[RPBE] isolated W adatom on Cu(111) with 25% Ir in the top layer (remark: the same calculation in r2SCAN+rVV10 missed its lab check on metal adatoms; the adatom is metastable, as it's lower once it enters or rearranges the surface; the added element's arrangement is assumed): adatom adsorption energy, E_ads = E(slab+atom) − E(slab) − E(atom) = -4.200 eV
[DFT-PBEsol] C substituted for Si at the coincidence interface of tetragonal MoSi2(110) and the Ti(0001) surface, one solute atom per 0.71 nm², matched at 4:9 surface cells, rotated by 0.1°, Ti strained by 2.8% and 2.5% (remark: the same calculation in r2SCAN missed its lab check; an idealized interface, with no sites tried inside the Ti; a lower structure may exist; a lower, rearranged form isn't counted; the conductor would break within itself first): change in ideal work of separation per segregant atom, Rice-Wang thermodynamic model, segregant on the MoSi2 fracture surface (negative if embrittling) = 0.72 eV
[RPBE] diffusive transport of magnesium along the Rh(111)/TiN(111) coincidence interface (TiN terminated by N), matched at 16:13 surface cells, rotated by 13.9°, TiN strained by -0.4% and -0.4% (remark: the same calculation in r2SCAN missed its lab check; an idealized interface): activation energy Q for diffusion parallel to [-101], incl. any defect formation = 2.03 eV, activation energy Q for diffusion parallel to [1-21], incl. any defect formation = 2.03 eV, minimum activation energy over directions, referenced to bulk diffusion = -1.28 eV, activation enthalpy of s·δ·Dgb relative to volume diffusion, lowest-energy direction = -2.33 eV
[harmonic transition-state theory on r2SCAN+rVV10//rev-vdW-DF2] the reaction Al(N(CH3)2)2(EtCp)* → Al(N(CH3)2)2* + (EtCp)* on Al-terminated NiAl(100) (remark: the same calculation in rev-vdW-DF2 missed its lab check on barriers; an adsorbate's ring lies on the surface, and has nearly left its metal; the barrier may be far too high, as the path may not begin at the reactant's lowest pose; an earlier saddle may be higher; no saddle was found on the path): log10 of the forward rate constant in s⁻¹ at 200 °C = 11.4, log10 of the forward rate constant in s⁻¹ at 300 °C = 12.3, log10 of the forward rate constant in s⁻¹ at 400 °C = 13.0
[harmonic transition-state theory on r2SCAN+rVV10//rev-vdW-DF2] Co–CH3CH(CH3)NC(CH3)NC(CH3)CH3 bond cleavage, Co(CH3CH(CH3)NC(CH3)NC(CH3)CH3)* → Co* + CH3CH(CH3)NC(CH3)NC(CH3)CH3*, on Co/Si-terminated CoSi (100) (remark: the same calculation in rev-vdW-DF2 missed its lab check on barriers; the energy of spin polarization is rev-vdW-DF2's; the path may rise further; only an estimate, as no saddle converged; the slab's lower magnetic state isn't used): log10 of the forward rate constant in s⁻¹ at 200 °C = 1.0, log10 of the forward rate constant in s⁻¹ at 300 °C = 3.1, log10 of the forward rate constant in s⁻¹ at 400 °C = 4.6, log10(k_rev/s⁻¹) at 300 °C, per site at unit coverages = 9.3
[DFT (r2SCAN)] TaC (tantalum carbide) (space group Fm-3m), in shear on (111) along [11-2], other stresses relaxed: small-strain shear modulus = 268 GPa
[B3LYP-D4/C-PCM] TS4 of Si-N bond breaking in Si(NHSiH3)3-NH2 (SiN_x cluster model) by NH3 in water, 3 further explicit waters, etchant at 1 mol/L, associative path; at this point: Si-N breaks: Si–N(leaving group) distance = 2.780 angstrom, magnitude of the unstable-mode frequency = 75 cm⁻¹
[PBEsol on rescaled r2SCAN geometries] RuO2 (ruthenium dioxide) (space group P4_2/mnm), nitrogen trapped by the ruthenium vacancy, N next to 1 O, one O atom moved from its own site to a site of Ru, including the vacancy's formation, N taken from N2 gas, removed Ru referred to the pure element (remark: not checked against measurements; run without spin, though r2SCAN would give the crystal moments): solution energy without ZPE correction = 3.95 eV, solution energy including r2SCAN zero-point energy = 4.02 eV
[r2SCAN+rVV10] hydroxylated α-cristobalite SiO2(101) (single silanols, 4.9 OH/nm²), band of the skeletal bend at CH bonded to two C and Hf (the lower in wavenumber of 2 such; 4 modes per cell) at the reacting site before the step O-Hf(C5H5)2Cl* + H2O → O-Hf(C5H5)2(OH)* + HCl (earlier: HfCp2Cl2 binds at O-H and loses Cl as HCl), 1.6 nm² cell (remark: such values missed their lab check in r2SCAN+rVV10): lower end of the band's harmonic frequency range = 620 cm⁻¹, highest harmonic normal-mode frequency within the band = 638 cm⁻¹
[r2SCAN+rVV10] hydroxylated monoclinic HfO2(-111) surface with terminal and bridging OH densities of 2.3 and 2.3 nm⁻², respectively, reaction O-H* + Sb(OEt)3 → O-Sb(OEt)2* + EtOH (first ligand exchange), 1.31 nm² cell (remark: this method missed its lab check on barriers; crowded by its periodic images; other bonds change too; the saddle may be that of another motion): activation barrier from the adsorbed state = 0.54 eV, energy of the transition state above the separated reactants = -1.96 eV, energy barrier of the reverse surface reaction, from adsorbed products = 0.30 eV
[HSE06 on r2SCAN geometries] amorphous 2:3:1 indium-gallium-zinc oxide, O atom (bonded to 3 Ga; 3.32 Å from the defect) at an O vacancy holding one H (charge -1; as H on metal; the missing O was bonded to 1 In, 2 Ga and 1 Zn; nearest metals Zn at 1.6 Å, Ga at 2.0 Å, Ga at 2.1 Å, In at 2.5 Å and Ga at 2.9 Å) (remark: such values missed their lab check; a learned potential made the glass; it may ionize in a larger cell; metals trap two of the electrons, and in HSE06 such forms are almost never as stable as charge +1): ¹⁷O C_Q = 5.50 MHz
[HSE06 ΔSCF on r2SCAN+rVV10 geometries] amorphous Al2O3 with 7.2 OH per nm², surface Al atom (bonded to 4 O, and to N of the adsorbate; 1.8 Å below the adsorbate-free surface's top heavy atom) beside intact adsorbed Zr(NMe2)4, coverage 0.45 per nm² (remark: its lab check passed, but had no case like this; one small patch, and a learned potential made the glass; the surface is metastable, as it has a lower form; at best metastable, as a reacted form is lower): ΔBE(Al 2p3/2) vs. the substrate peak = 0.22 eV
[optB88-vdW//rev-vdW-DF2] reaction ZrI4* + AlH2* → AlH2I* + ZrI3* on Al-terminated D023-ZrAl3(110) (remark: the same calculation in rev-vdW-DF2 missed its lab check): activation energy relative to the separately adsorbed reactants = 0.86 eV
[DFT-PBEsol] GaP (gallium phosphide) (space group P6_3mc), wurtzite structure, in tension along [0001], other stresses relaxed: true stress at 15% elongation = 16.2 GPa, true stress at 17.5% elongation = 15.9 GPa, true stress at 20% elongation = 14.3 GPa
[ωB97X-D3(BJ)] transition state of the gas-phase protolysis Ti(CH3)2Cp2 + HCOOH → Ti(HCOO)(CH3)2Cp + CpH, singlet path: forming H–C bond length = 1.41 angstrom, Mayer bond order of the forming H-C bond = 0.46
[r2SCAN-D4//ωB97X-D3(BJ)] gas-phase ion-pair formation e⁻ + NbCl5(OMe2) → NbCl5⁻ + Me2O⁺ + e⁻ (remark: not checked against measurements): thermochemical threshold at 0 K = 7.23 eV
[HSE06-D3(BJ)//r2SCAN+rVV10] clean (110) facet of GaSb, etch step *Ga + *SbH2 + HBr(g) → *Ga-Br + SbH3(g) (HBr turning SbH2 into SbH3; once the site has reacted with 2 HBr), 1.58 nm² cell (remark: not checked against measurements; a better way to the gas may need less): desorption energy E_des of the volatile product = 1.12 eV
[r2SCAN+rVV10] tetragonal (P42/nmc) ZrO2 with Na on 6.25% of the cation sites and compensating vacancies on 4.69% of the O sites, stress-free, one quasi-random Zr30Na2O61 cell: ECN of Na = 5.4, mean bond length at Na sites = 2.316 angstrom, ECN of Zr = 6.7, mean bond length at Zr sites = 2.153 angstrom, ECN of O = 3.5, mean bond length at O sites = 2.158 angstrom
[binary-encounter-Bethe (BEB) theory on Hartree-Fock orbitals with an ωB97M-V threshold] gaseous AlMe(NEt2), name: (diethylamido)(methyl)aluminium (remark: this method missed its lab check): peak electron-impact total ionization cross section (TICS) = 19.2 Å²
[hybrid DFT (HSE06)] vacant N site near the boundary between SiO2 and GaN(1-100), 6.2 Å into the GaN from interface 1, at a site bonded to 4 Ga (remark: one site in one model; shallow levels aren't counted): equilibrium charge state with EF = E_VBM of GaN = 3 e, most stable defect charge when the Fermi energy is at the bottom of the GaN conduction band = -1 e
[r2SCAN+rVV10 with HSE06 band edges] 1T-hafnium disulfide (space group P-3m1), Co atom occupying a Hf lattice site (CoHf) (remark: this method missed its lab check): most positive stable charge state = 0.00 e
[optB86b-vdW on r2SCAN geometries] AuAl2 (purple plague) (space group Fm-3m), Ni atom occupying an Al lattice site (NiAl), rich limits set by the pure elements or spontaneous vacancies, ignoring other compounds (remark: not checked against measurements): solution energy of Ni under Au-rich conditions, relative to bulk Ni = 0.45 eV, solution energy of Ni under Al-rich conditions, relative to bulk Ni = 1.11 eV
[one-shot HSE06 on r2SCAN+rVV10 orbitals and geometries] free-standing fluorite-type CeO2 (Fm-3m) nanosheet with (100) faces and 6 cation layers, with 1 × (O added as a peroxide) on each face per 29 Å² cell (remark: this method missed its lab check; the k-mesh can miss a band edge): IE from the bulk valence band edge (two-face mean) = 8.44 eV
[harmonic transition-state theory on rev-vdW-DF2] surface reaction AlH(CH3)2(ads) → Al(CH3)2(ads) + H(ads) on Al/Ir-terminated IrAl(110) initially covered with PF3 at 2.9 per nm², 1.02 nm² cell (remark: this method missed its lab check on clean surfaces' barriers; no saddle, as the path falls straight to the products): common logarithm of the reaction probability per surface collision from the gas phase at 300 °C, layer blocking not included = 0.0
[DFT (r2SCAN)] migration of C atoms through the bulk molybdenum lattice (remark: this method missed its lab check): energy barrier for interstitial C migration = 1.32 eV
[LAK on r2SCAN geometries] amorphous 5:1:6 indium-gallium-zinc oxide, O atom (bonded to 3 In and 1 Zn at 2.01 to 2.22 Å), defect-free, quenched sample 7 (remark: such values missed their lab check; a learned potential made the glass): ¹⁷O C_Q = 1.50 MHz
[hybrid DFT (HSE06)] HfZrO4 (HZO) (space group Pc), Ta atom occupying a Hf lattice site (TaHf), polar orthorhombic phase, Hf and Zr in alternate (001) planes, charge -1, spin 1, about C1 symmetry, nucleus: O with 1 Hf at 2.02 Å, 1 Zr at 2.08 Å and 1 Ta at 2.17 Å, 2.17 Å from the atom with the most spin: isotropic part of the ¹⁷O hyperfine tensor = 0.98 MHz, anisotropic part b of the ¹⁷O hyperfine interaction (A∥ = a_iso + 2b) = 1.42 MHz, ¹⁷O quadrupolar coupling constant CQ = 1.84 MHz, asymmetry of the EFG tensor = 0.41, site spin magnetisation (Voronoi-cell integration) = 0.068 electrons, p-projected spin magnetization within the atom's PAW sphere = 0.004 electrons
[ωB97X-D3(BJ)] protolytic ligand substitution of HfF4(g) with (CH3)2NNH2(g) that produces Hf(CH3N(CH3)NH)F3(g) and releases HF(g): r_Hf–N (new bond in product 1) = 2.02 angstrom, first-product Mayer bond order for the newly created Hf–N bond = 1.26, q_Hf (Hirshfeld, product 1) = 0.87 e, new H–F bond length in the second product = 0.93 angstrom, MBO of the newly formed H–F bond in product 2 = 0.97
[HSE06 on r2SCAN+rVV10 geometries] P21/c-phase ZrO2 with an uncompensated oxygen-vacancy concentration of 1.56% of oxygen sites, clamped to the polar phase's (001) plane at 0% biaxial strain, in its own lowest orientation, Zr32O63 cell (remark: not checked against measurements): energy difference from the polar Pca2_1 film, E − E_film(Pca2_1) = -48.6 meV per formula unit
[ωB97M-V/SMD//B3LYP-D4] first transition state in the aqueous cleavage of the Ti-O bond of TiF3-OSi(OH)3 (a cluster model of a silicate of Ti) by H2O2 (keeping its O-O bond), 3 further explicit waters, etchant at 1 mol/L, a path on which the metal first binds the new group; at this point: Ti-O forms: Ti–O(leaving group) Wiberg bond index = 1, IAO partial charge of the central Ti = 1.65 e, IAO charge on the leaving O = -0.86 e, Wiberg bond index (WBI) for the incipient Ti–O bond = 0.04
[HSE06 ΔSCF on r2SCAN+rVV10 geometries] (2×1)-reconstructed Si0.5Ge0.5(100) with each dimer atom capped by a single Cl, O atom (in O3Ru; bonded to Ru, and to Si of the surface) of reacted RuO4 (split into O2Ru (on Ge and Si), O (on Ge and Si) and O (on Si)), coverage 0.82 per nm² (remark: its lab check passed, but had no case like this; one random arrangement of the alloy; other products may be lower): EB(O 1s) (adsorbate-free surface E_vac = 0, calibrated to one experimental line) = 536.14 eV
[TASK on r2SCAN geometries] β-Ga2O3 (C2/m) with B on 1.67% of the Ga sites (6.3×10²⁰ cm⁻³), periodic array of neutral dopants, site beside 4 O, at the undoped r2SCAN lattice, site symmetry m, no spin-orbit coupling (remark: not checked against measurements; another form is close in energy, and other methods may prefer it): number of free carriers per dopant atom in the host bands = 0.00